With rev-vdW-DF2, we obtain for the CH3CC/Mo(321) adsorption system a Bader charge on the adsorbate (net) of -1.39 e, a work function change upon adsorption at one adsorbate per 1.11 nm² of -0.17 eV and a highest harmonic wavenumber of the adsorbate of 2969 cm-1. With r2SCAN meta-GGA, we obtain for an O atom (bonded to 3 In and 1 Zn; 3.33 Å from the defect) at interstitial H (charge -1; as H on metal; nearest metals In at 1.8 Å, In at 2.0 Å, In at 3.3 Å, Zn at 3.4 Å and Ga at 3.4 Å) in low-density non-crystalline InGaZnO4 (mass density 5.53 g/cm³) (remark: not checked against measurements; a learned potential made the glass; usually not the lowest form at this charge; without the cell's charged background, about 0.2 eV higher per unit of positive charge; with the core hole its sign may differ) an initial-state ΔBE(O 1s) vs. the O mean in the defect-free film of 0.09 eV and an initial-state ΔBE(O 1s) vs. the same atom without the defect of -0.09 eV. Calculations on the Si3H8(a) + Cl(a) → SiH3SiH2SiH2(a) + HCl(a) step at the silicon-terminated (011) plane of the MnP-type phase of RhSi (indexed with b < a < c) with RPBE//rev-vdW-DF2 (remark: not checked against measurements) yield a reaction energy for separately adsorbed reactants and products of 0.26 eV. Calculations on a C atom (bonded to 3 H and C; one of 2 alike) of intact adsorbed acetylacetone (enol) on clean NiSi(010) (Pnma setting, b the shortest axis) (adsorbed at a surface density of 0.89 × 10¹⁴ per cm²) with RPBE ΔSCF on r2SCAN+rVV10 geometries (remark: its lab check passed, but had no case like this; the thin slab distorts; the surface is metastable, as it has a lower form) yield a C 1s core-level binding energy (CLBE, Fermi-level reference, aligned to one measured peak) of 285.14 eV. With HSE06 band edges on the r2SCAN+rVV10 line-up, we obtain for a Pca2_1 ZrO2(111) ferroelectric capacitor with Ir(111) electrodes under short-circuit boundary conditions (thickness 6 cation planes, fcc-Ir strained in plane to the ferroelectric, atomically sharp interfaces, monodomain, polarization with respect to the cubic fluorite phase) (remark: this method missed its lab check) an electron injection barrier at the electrode from which the polarization points away of 2.30 eV, a conduction-band offset from the electrode Fermi level (P toward the interface) of 2.50 eV, a hole barrier height for polarization directed away from the interface of 3.22 eV and a hole Schottky barrier height with polarization pointing toward the interface of 3.02 eV. Calculations on diffusion of host Ru atoms along the [1-210](20-21) STGB of HCP ruthenium with DFT (PBEsol) (remark: the same calculation in r2SCAN missed its lab check; may depend on the cell's width) yield an energy barrier for migration of ruthenium self-interstitials parallel to [10-1-4] of 2.21 eV. Calculations on interstitial F at the (114)[1-10] symmetric tilt grain boundary in C11b MoSi2 (one solute atom per 0.81 nm²) with RPBE (remark: not checked against measurements) yield a minimum segregation energy over all sites, referenced to an interstitial site in bulk MoSi2 (negative = attractive) of -3.36 eV. With harmonic transition-state theory on rev-vdW-DF2, we obtain for WOI4(ads) → WI4(ads) + O(ads) on Si-terminated tetragonal WSi2(112) (remark: this method missed its lab check on barriers; the surface itself rearranges; only an estimate, as no saddle converged) a log10 k_fwd (s⁻¹) at 200 °C of 3.8, a log10 k_fwd (s⁻¹) at 300 °C of 5.3, a log10 k_fwd (s⁻¹) at 400 °C of 6.4, a common logarithm of the rate constant of the back reaction in s⁻¹ per site, at 300 °C and unit coverages of 3.6 and a log10 of the reactive uptake coefficient per gas-surface collision at T = 300 °C of 0.0. Calculations on the removal of one surface atom as SiCl(g) on 4H-SiC(0001), with one H on each top Si atom, after adsorbing 1.0 HCl per nm² (A = 0.98 nm² per surface cell) with HSE06//r2SCAN+rVV10 (remark: not checked against measurements; a rebuilt layer, which a real surface needn't reach; an upper bound; on the hexagonally stacked one of this polytype's two terraces) yield a minimum removal energy over the sites sampled, any ligands coming from the surface of 9.36 eV. Calculations on P42/nmc Si:HfO2 (12.5% Si on the cation sublattice, dopants filling adjacent (100) cation planes in sequence, indexed in the polar-phase cell) (supercell of Hf28Si4O64, σij = 0 for all components) with HSE06 hybrid DFT (remark: not checked against measurements; the tetragonal cell is distorted, and is tetragonal only on average) yield a theoretical band gap (counting any defect levels) of 6.04 eV. Calculations on the reaction Y-O + HF → Y-F + H-O of one molecule with one Y-O bond in amorphous Y2Si2O7 (at one 2.22 Å bond picked as typical, with the attacked Y bonded to 7 O, and the leaving O to 1 Si and 2 Y at angles of 100° and 131° to the bond, in the product) with r2SCAN+rVV10 (remark: a learned potential made the glass; other bonds change too; the molecule falls apart with no barrier; the attacked bond doesn't fully break) yield a net Bader charge of the yttrium atom under attack of 2.31 e, a Bader effective charge of the departing O atom of -1.48 e, a net atomic charge of the molecule's F from Bader analysis of -0.80 e and a net atomic charge of the transferred H from Bader analysis of 0.64 e. Calculations on the Cl2 + bare siloxane-terminated α-quartz SiO2(0001) system (adsorbed as the whole molecule, 0.70 per square nanometre) with r2SCAN+rVV10 yield a deformation energy of the substrate of 0.00 eV, an adsorbate preparation energy of 0.00 eV, a ΔE_int of the deformed adsorbate and slab of -0.20 eV, a change in nonlocal dispersion energy on adsorption of -0.14 eV, a ΔZPE_ads of 0.01 eV and a highest harmonic vibrational frequency of the adsorbate of 555 cm-1. With HSE06-D3//r2SCAN+rVV10, we obtain for atomic O adsorbed on bare Si0.5Ge0.5(100), with buckled dimers (p(2×2)) (coverage 0.82 per nm²) (remark: the same calculation in r2SCAN+rVV10 missed its lab check; one random arrangement of the alloy; a bond of the surface opens) an adsorption energy (negative if bound) of -6.40 eV and an adsorption energy per half O2 molecule consumed, free O2 as reference of -3.68 eV. Calculations on N on Si's site with added H near the interface of HfO2/SiO2 on Si0.75Ge0.25(001) strained to Si (2.7 Å deep in Si0.75Ge0.25, from interface 1 at its top (001) face bordering SiO2) with r2SCAN meta-GGA (remark: one site in one model; this method missed its lab check) yield a Si–H interatomic distance, q = 0 of 1.478 Å, a harmonic Si–H stretching wavenumber in charge state 0 of 2240 cm-1, an anharmonic silicon-hydrogen stretching wavenumber, charge 0 of 2157 cm-1, a harmonic Si–D stretching frequency, charge state 0 of 1612 cm-1 and a ν_anh(Si-D), charge 0 of 1569 cm-1. With ωB97M(2)//PBE0-D3(BJ), we obtain for the gas-phase reaction Li(MeCp) → Li + MeCp (remark: not checked against measurements) a bond dissociation enthalpy at 298 K of 343.8 kJ mol⁻¹. Calculations on CHCHCHCCH* → CHCCHCHC* + H* on Cu(111) with r2SCAN+rVV10//rev-vdW-DF2 (remark: the same calculation in rev-vdW-DF2 missed its lab check) yield an activation barrier relative to the adsorbed reactant of 1.09 eV. With ωB97M-V without VV10//ωB97X-D3(BJ), we obtain for gaseous N2F4 (name: tetrafluorohydrazine) a dipole moment μ of 0.22 D and an α_iso (static, electronic) of 4.35 Å³. Calculations on CN on the Al-terminated (001) surface of θ-phase CuAl2 with rev-vdW-DF2 (remark: this method missed its lab check; the surface itself rearranges) yield a formation energy referenced to gas-phase CH4, NH3 and H2 of 2.12 eV. With r2SCAN+rVV10, we obtain for monoclinic (P21/c) HfO2 with Zr on 75% of the cation sites, with the dopants filling adjacent cation planes in turn, normal to the polar phase's a axis (stress-free, Zr24Hf8O64 cell) (remark: not checked against measurements) a direction-averaged optical permittivity of 4.82. With harmonic transition-state theory on rev-vdW-DF2, we obtain for SiI2_ad → SiI_ad + I_ad on IrSi (011) (Si-terminated, axes b < a < c) (remark: this method missed its lab check on barriers; an adsorbate has partly split) a common logarithm of the rate constant of the back reaction in s⁻¹ per site, at 300 °C and unit coverages of 10.2. With r2SCAN meta-GGA, we obtain for H interstitial in 5:1:3 (In:Ga:Zn) amorphous In-Ga-Zn oxide (q = -1, H–In = 2.02 and 2.03 Å, nearest O at 2.48 Å from H) (remark: a learned potential made the glass; this method's wavenumbers just missed their lab check) a highest hydrogen mode frequency, harmonic of 1046 cm-1 and a Bader charge on H of -0.48 e. With r2SCAN on r2SCAN+rVV10 geometries, we obtain for the reaction Si-CH3 + HF → Si-F + CH4 of one molecule with one Si-CH3 bond in amorphous hydrogenated silicon carbide (a-SiC:H) containing 42 at.% hydrogen (Si40C44H60 model) (at one 1.85 Å bond chosen for a low-lying TS, where the attacked Si has 4 C neighbors and the leaving C has 3 H and 1 Si, at 105°, 111° and 116° to the bond) (remark: barely checked against measurements; the glass is a bond-switching model; probably about 0.2 eV too low, to judge by coupled cluster on molecules) a transition state energy ETS (referenced to the free gas and pristine glass) of 1.26 eV and an E_act with respect to the molecule's most favorable state next to the bond of 1.59 eV. Calculations on gas-phase OsS3 fragmenting into OsS2 and atomic sulfur with r2SCAN-D4//ωB97X-D3(BJ) (remark: not checked against measurements) yield a dissociation energy at 0 K of 5.07 eV. Calculations on SbI3 in the solid state (molecular solid crystallizing in R-3, primitive cell containing 2 formula units) with rev-vdW-DF2 (remark: this method missed its lab check on differences between like compounds; probably too high, as the crystal has no thermal expansion or disorder; the crystal's bond lengths may be wrong, to judge by measurements) yield an entropy of sublimation at 298 K and 1 bar of 186 J/(mol K).